Simulation summary

r2SCAN on HSE06 geometries gives a complex of a missing Al atom and interstitial H in wurtzite aluminum nitride [P6₃mc] (charge +1, spin 3/2, about Cs symmetry, nucleus: Al with 4 N at 1.87 to 1.90 Å, 1.9 Å from the atom with the most spin, mean of 2 alike) (remark: a state with opposed spins is lower; the ground state is unsure) a quadrupole coupling eQVzz/h of ²⁷Al of 4.73 MHz and a net spin on the atom (in its Voronoi cell) of -0.001 electrons.

DFT-HSE06 gives a complex of substitutional Al and substitutional B in diamond cubic silicon (charge -1, spin 1/2, about C3v symmetry, nucleus: Al with 1 B at 2.28 Å and 3 Si at 2.46 Å, part of the defect, 2.28 Å from the atom with the most spin) (remark: probably depends on the cell's size) a quadrupole coupling eQVzz/h of ²⁷Al of 4.17 MHz, a field-gradient asymmetry η of 0.00, a net spin on the atom (in its Voronoi cell) of 0.103 electrons, a net s spin on the atom (in its PAW sphere) of 0.003 electrons, a net p spin on the atom (in its PAW sphere) of 0.043 electrons and a net d spin on the atom (in its PAW sphere) of 0.004 electrons.

r2SCAN on HSE06 geometries gives a complex of a C dopant on an O site and a N dopant on an O site in sapphire (alumina) (charge 0, spin 1/2, about C1 symmetry, nucleus: Al with 5 O at 1.87 to 2.00 Å and 1 C at 2.04 Å, 2.04 Å from the atom with the most spin) a quadrupole coupling eQVzz/h of ²⁷Al of -6.66 MHz and a net spin on the atom (in its Voronoi cell) of 0.026 electrons.

DFT-HSE06 predicts that an Al dopant on an In site in cubic indium oxide (charge +1, spin 1/2, on the In site with 6 O at a mean 2.19 Å, about C2 symmetry, nucleus: Al with 6 O at 1.93 to 2.00 Å, part of the defect, 1.93 Å from the atom with the most spin) (remark: the sign means little, as η is near 1) has a quadrupole coupling eQVzz/h of ²⁷Al of 2.35 MHz and a field-gradient asymmetry η of 0.91.

DFT-HSE06 predicts that a complex of an Al dopant on a Si site and interstitial F in alpha-quartz silica (charge +1, spin 1/2, about C1 symmetry, nucleus: Al with 4 O at 1.66 to 1.86 Å, part of the defect, 1.74 Å from the atom with the most spin) (remark: a lower, rearranged state exists; HSE06, which gave the structure, may spread the hole too far) has a quadrupole coupling eQVzz/h of ²⁷Al of -18.7 MHz, a field-gradient asymmetry η of 0.69, a net spin on the atom (in its Voronoi cell) of -0.014 electrons, a net s spin on the atom (in its PAW sphere) of -0.004 electrons, a net p spin on the atom (in its PAW sphere) of -0.009 electrons and a net d spin on the atom (in its PAW sphere) of -0.001 electrons.

r2SCAN on HSE06 geometries predicts that an Al dopant on a Si site in zircon-type hafnium silicate (charge +1, spin 1, about C2 symmetry, nucleus: Al with 4 O at 1.68 to 1.79 Å, part of the defect, 1.79 Å from the atom with the most spin) (remark: a lower, rearranged state exists) has a quadrupole coupling eQVzz/h of ²⁷Al of -17.6 MHz and a net spin on the atom (in its Voronoi cell) of -0.011 electrons.

DD-PBE0 on HSE06 geometries gives a complex of an Al dopant on a Zn site and a missing Zn atom in monoclinic IGZO [P2/m] (Ga and Zn ordered in rows, charge 0, spin 1/2, about C1 symmetry, nucleus: Al with 5 O at 1.81 to 1.98 Å, part of the defect, 4.08 Å from the atom with the most spin) (remark: this charge is never the stable one) a quadrupole coupling eQVzz/h of ²⁷Al of 3.50 MHz and a net spin on the atom (in its Voronoi cell) of 0.000 electrons.